First-principles data

- Ge4As2Te7 (0001) [R-3m] on an YScO3 (110) [Pnma] substrate: r2SCAN+rVV10 interface dipole potential 0.64 eV
- ordered Ni3In0.5Al0.5 in P4/mmm, No. 123: r2SCAN with spin–orbit coupling magnetocrystalline anisotropy energy per unit volume 0.034 MJ/m³
- La4AuTe2Se in P2/m, No. 10: r2SCAN+rVV10 principal EFG component V_zz at the Au site -27.0 ×10²¹ V/m², η of the EFG at Au 0.77, unsigned quadrupole coupling constant (QCC) of Au 358 MHz, highest zero-field quadrupole resonance frequency of the Au nuclei 196 MHz
- AgCuCdSnSe4 in I-4, No. 82: r2SCAN+rVV10 r.m.s. amplitude of thermal vibration of Ag along the c-axis at T = 298 K 0.170 Å, Ag RMS displacement ⊥ c at 298 K 0.195 Å, r.m.s. amplitude of thermal vibration of Cu along the c-axis at T = 298 K 0.156 Å, Cu RMS displacement ⊥ c at 298 K 0.156 Å, r.m.s. amplitude of thermal vibration of Cd along the c-axis at T = 298 K 0.138 Å, Cd RMS displacement ⊥ c at 298 K 0.157 Å
- Ag2CdSiTe4 in I-42m, Te vacancy: r2SCAN+rVV10 with HSE06 band edges N_unpaired (q = +1) 1
- I41md NbAs(001) on Fm-3m Cu(100): r2SCAN+rVV10 (remark: the work of separation and contact potential missed their lab checks) W_sep 2.68 J m⁻², closest atomic contact across the interface 2.46 Å, contact potential difference Φ(film) − Φ(substrate) -0.07 eV
- Fe2RhIr3 in Cmcm, No. 63: r²SCAN principal EFG component V_zz at the Fe site -0.57 ×10²¹ V/m², η of the EFG at Fe 0.48, η of the EFG at Rh 0.49
- Mg3Ir in Pnma, No. 62: r²SCAN principal EFG component V_zz at the Ir site -5.51 ×10²¹ V/m², η of the EFG at Ir 0.66, unsigned quadrupole coupling constant (QCC) of Ir 109 MHz, highest zero-field quadrupole resonance frequency of the Ir nuclei 58.1 MHz
- BaZrO3 in R-3c, No. 167, vanadium on the Zr site: r2SCAN with HSE06 band edges transition level ε(+1/0) measured from the VBM 2.56 eV, transition level ε(+1/0) measured down from the CBM 2.14 eV, transition level ε(0/-1) measured from the VBM 3.07 eV, transition level ε(0/-1) measured down from the CBM 1.63 eV, transition level ε(-1/-2) measured from the VBM 3.88 eV, transition level ε(-1/-2) measured down from the CBM 0.82 eV
- Sr5Ir2Ga5 in C2/m, No. 12, Mössbauer hyperfine parameters of 193Ir: r²SCAN Ir quadrupole splitting 2.34 mm/s, principal EFG component V_zz at the Ir site 14.6 ×10²¹ V/m², η of the EFG at Ir 0.48
- BiAsSe3 in P2_1/m, No. 11, holes: r2SCAN with spin–orbit coupling (remark: The undoped crystal's own electrons and holes change the coefficient by 10 μV/K or more up to 10¹⁸ per cm³ at 300 K, up to 10¹⁹ at 600 K and up to 10²⁰ at 900 K, and the second set's often at heavier doping and lower temperature too. Those values hang on the gap, and on giving electrons and holes the same relaxation time. r2SCAN usually makes a gap too narrow. HSE06 gives these bands a gap of 0.30 eV) Seebeck coefficient at 900 K and a carrier concentration of 1e+18 cm⁻³ 34 μV K⁻¹
- Y(CH3ON)2(HCO2)3 in C2, No. 5: r²SCAN rms vibrational amplitude of nitrogen along a single axis at T = 298 K 0.174 Å, rms vibrational amplitude of hydrogen along a single axis at T = 298 K 0.253 Å, rms vibrational amplitude of yttrium along a single axis at T = 298 K 0.094 Å, rms vibrational amplitude of carbon along a single axis at T = 298 K 0.142 Å, rms vibrational amplitude of oxygen along a single axis at T = 298 K 0.145 Å
- RhPd15Cu4 in P4/mmm, No. 123: r2SCAN with spin–orbit coupling magnetocrystalline anisotropy energy per unit volume -0.14 MJ/m³, magnetic anisotropy energy (MAE) -0.25 meV per magnetic atom
- witherite (BaCO3) in Pnma, interstitial Cu, in the growth that favours it most: r2SCAN with HSE06 band edges (remark: further charges may be stable) defect formation energy at the valence band maximum (q = +2) -1.76 eV, defect formation energy at the valence band maximum (q = +1) -0.72 eV
- CrIr4Ga3 in P4/mmm: r²SCAN unsigned quadrupole coupling constant (QCC) of Ir 65.5 MHz, highest zero-field quadrupole resonance frequency of the Ir nuclei 32.9 MHz
- haidingerite (CaHAsO4·H2O), Ca interstitial (Ca(i)), at the chemical potential limit most favorable to the defect: r2SCAN+rVV10 with HSE06 band edges (remark: further charges may be stable) defect formation energy at the valence band maximum (q = +1) -0.48 eV
- Zn2SnO4 (001) [Imma] [spinel (100)] on a MgF2 (110) [P4_2/mnm] substrate: r2SCAN+rVV10 W_sep 0.64 J m⁻², interface dipole potential -1.10 eV
- Y3Rh2IrIn3 in P-62m, No. 189, Mössbauer hyperfine parameters of 193Ir: r²SCAN Ir quadrupole splitting 2.43 mm/s, principal EFG component V_zz at the Ir site 15.7 ×10²¹ V/m², η of the EFG at Ir 0.00
- Ca5NbN4F2 in Amm2: r²SCAN 4d-projected electron count per Nb site in the occupied bands 3.1, barycentre of the filled part of the Nb 4d band referenced to the valence band edge E_v -4.35 eV, 2p-projected electron count per N site in the occupied bands 4.5, barycentre of the filled part of the N 2p band referenced to the valence band edge E_v -3.31 eV, 2p-projected electron count per F site in the occupied bands 5.8, barycentre of the filled part of the F 2p band referenced to the valence band edge E_v -7.95 eV
- LaNi4Pd8 in I4/mmm, No. 139: r2SCAN with spin–orbit coupling La orbital magnetic moment (spin quantization axis along c) -0.010 μB
- Sr4PdTi3O12 in P-1, No. 2: r2SCAN with spin–orbit coupling (remark: The undoped crystal's own electrons and holes change the coefficient by 10 μV/K or more up to 10¹⁹ per cm³ at 900 K, and the second set's often at heavier doping and lower temperature too. Those values hang on the gap, and on giving electrons and holes the same relaxation time. r2SCAN usually makes a gap too narrow) intrinsic thermopower along the third most conductive direction at 600 K 158 μV K⁻¹
- Pd4PtIn5 in P4/mmm: r²SCAN principal EFG component V_zz at the Pt site -0.55 ×10²¹ V/m², η of the EFG at Pt 0.00
- V10Ga6N in P-31m, No. 162: r2SCAN with spin–orbit coupling magnetocrystalline anisotropy energy per unit volume -0.011 MJ/m³, magnetic anisotropy energy (MAE) -0.0038 meV per magnetic atom
- Bi2Se3 monolayer in contact with ZrSiTe: r2SCAN+rVV10 with HSE06 band edges (remark: this method failed a lab check: a barrier's change between two contacts, against spectra) Schottky barrier height for electrons -0.488 eV